Simulation summary

## Bi2 Ge1 Te4 (space group No. 166), Ti_{Bi}, 1 in 8
optB86b-vdW results
net spin moment of the cell: 1 μB
largest spin moment on one atom: 0.860 μB

## omega-phase Ti
vdW-DF3-opt2 results
density of states within about 0.4 eV of the Fermi level: 1.211 states/eV per atom

## Pt3 S5 Se5 Ti2 (space group No. 156), neutral S_{Ti} (next to 6 S), 45-atom cell, from the pure elements
r²SCAN results
remark: doubtful: it includes the strain energy of another functional's geometry
formation energy: 5.8 eV

## Ag1 In1 Se3 Sn1 (space group No. 63)
HSE results
theoretical band gap: 1.4 eV

## Ga1 Mg1 Pd1 (space group No. 107), (1 0 0) slab, 8.1 Å film
WC results
remark: doubtful: it includes the strain energy of another functional's geometry
surface energy: 1.4 J/m2

## MgCd2HgS4 (space group Pm), Bi substituting for Mg, 1 in 4
SevenNet-l3i5+D3(BJ) (machine-learned potential) results
substitution energy: 2.8 eV

## Nb2 Ru3 Ti1 (space group No. 123)
optB88-vdW results
density of states within about 0.4 eV of the Fermi level: 0.959 states/eV per atom

## Cs2 F4 O1 Te1 (space group No. 63), Bi_{Te}, 1 in 4
r2SCAN+D3(BJ)-ATM results
net spin moment of the cell: 1 μB
largest spin moment on one atom: 0.886 μB

## O2 Pb1 (space group No. 62), (1 0 0) slab, 8.1 Å film
MS-B86bl results
electron affinity: 6.7 eV

## Mg2Rh2Zn (space group P4/mbm), (100) surface, 12.9 Å film
GGA-PBEsol results
work function: 3.9 eV

## Al4 As6 Ga3 Sb1 (space group No. 44), neutral Va_{Ga} (site 2 of 3), 28-atom cell
r²SCAN results
mean outward shift of the defect site's first shell of neighbours: -0.086 Å
largest shift of a host atom: 0.146 Å

## F1 Ni1 O2 (space group No. 20), (1 1 0) slab, 7.9 Å film
HSE results
remark: doubtful: the run may have ended in a false, metastable or unconverged electronic or spin state
density of states within about 0.2 eV of the Fermi level: 0.281 states/eV per atom
spin polarisation near the Fermi level: -62.30 %

## wakefieldite (YVO4)
GGA-PBEsol results
bulk modulus: 138 GPa
lab value: bulk modulus = 138 GPa

## L12 Ni3Sn (space group No. 221), Al_{Sn}, 1 in 8
GGA-PBEsol results
substitution energy: -0.7 eV

## Rh1 V7 (space group No. 229)
WC results
density of states within about 0.4 eV of the Fermi level: 1.261 states/eV per atom

## Ga1 Sc4 Se1 Te2 (space group No. 10), neutral Va_{Te} (site 1 of 2), 32-atom cell, from the pure elements
r2SCAN+SOC results
remark: doubtful: it includes the strain energy of another functional's geometry
formation energy: 3.8 eV

## Rb3MgH5 (space group I4/mcm), Bi substituting for Mg, 1 in 4
GGA-PBEsol results
substitution energy: 2.7 eV

## shandite-type Pd3Tl2S2
GGA-PBEsol results
formation energy: -0.4 eV/atom

## Ga2 La2 Ni3 (space group No. 11), Sn_{Ga}, 1 in 8
r2SCAN+SOC results
density of states within about 0.4 eV of the Fermi level: 0.651 states/eV per atom

## Hg1 S1 Se1 Te1 Zn2 (space group No. 8)
optPBE-vdW results
remark: doubtful: it includes the strain energy of another functional's geometry
formation energy: -0.4 eV/atom

## Ag1 Au1 Cu1 In1 (space group No. 156), (11-20) slab, 6.0 Å film
r²SCAN results
work function: 4.5 eV

## Mg3 O6 W1 (space group No. 14), (0 0 1) slab, 11.3 Å film
LAK results
ionization energy: 6.1 eV

## Al2 Ga2 Yb1 (space group No. 139), neutral Al_{Yb}, 25-atom cell
r²SCAN results
mean outward shift of the defect site's first shell of neighbours: -0.011 Å
largest shift of a host atom: 0.024 Å

## LaLuGa2O6 (space group R32)
MACE-MPA-0 (machine-learned potential) results
remark: doubtful: the cell and its end members may not have kept one structure
energy of mixing from LaGaO3 and LuGaO3 in the R-3c structure: 17.47 meV/atom

## Mo2SSe2Te (space group Cm)
r2SCAN+rVV10 results
mean electron effective mass: 0.59 m_e

## Al5 Co2 Ni1 Pt2 (space group No. 38)
HSE results
theoretical band gap: 0.0 eV

## Ag1 Rh2 Zn3 (space group No. 123)
GGA-PBEsol results
density of states within about 0.4 eV of the Fermi level: 0.311 states/eV per atom

## Mg2 Si1 (space group No. 189), As_{Si} (site 2 of 2), 1 in 18
optB88-vdW results
density of states within about 0.4 eV of the Fermi level: 0.222 states/eV per atom

## B-V2O5 (space group No. 15), Ag_{V}, 1 in 8
HSE results
theoretical gap between filled and empty levels: 1.141 eV

## Au3 Cu2 Zr3 (space group No. 189), (10-10) slab, 11.9 Å film
SevenNet-l3i5 (machine-learned potential) results
surface energy: 1.3 J/m2

## C4 Ta3 Zr1 (space group No. 166), neutral Va_{Ta} (site 1 of 2), 32-atom cell
r²SCAN results
mean outward shift of the defect site's first shell of neighbours: 0.071 Å
largest shift of a host atom: 0.082 Å

## perovskite SrHfS3 (space group Pnma), Sc substituting for Sr, 1 in 8
r²SCAN results
remark: doubtful
substitution energy: 1.6 eV